| compound | space group | method | calculated band gap E$_{g}$ [eV] | experimental value |
|---|---|---|---|---|
| trigonal RbGaSbH | P3m1, no. 156 | DD-RSH-CAM with spin-orbit coupling | 1.47 | - |
| trigonal In$_{3}$SnPS$_{3}$ | P3m1, no. 156 | HSE | 1.09 | - |
| Ba2OTe | I-42d | r²SCANh | 3.27 | Ba2OTe (P4/nmm): optical gap 3.0 eV (approximate value) |
| tetragonal Cs$_{2}$CaH$_{4}$ | I4/mmm, no. 139 | DD-RSH-CAM with spin-orbit coupling | 5.57 | - |
| LiIn2SbS2 | I-4m2 | r²SCAN | 0.34 | - |
| rhombohedral Na$_{2}$ThTeO$_{6}$ | R$\bar{3}$, no. 148 | r²SCAN | 4.07 | - |
| monoclinic RbBiCl$_{2}$F$_{2}$ | P2$_{1}$/m, no. 11 | HSE | 4.99 | - |
| rhombohedral Tl$_{3}$ScF$_{6}$ | R$\bar{3}$, no. 148 | HSE | 4.81 | - |
| orthorhombic Sr$_{2}$ZnP$_{2}$ | Pmmn, no. 59 | HSE | 1.13 | - |
| orthorhombic SiSe2 | Ibam | HSE | 2.63 | SiSe2 (phase not stated): band gap 2.4 eV |
| Sb3AsO6 | P-1 | HSE | 4.02 | - |
| TlIBr2 | R-3m | r²SCAN+rVV10 | 1.65 | - |